| Crystal | Space group | System | Functional | Surface energy γ [J/m2] |
|---|---|---|---|---|
| TaIrSi2 (100) | Pmn21 | 8.3 Å thin film | GGA-PBE | 1.30 |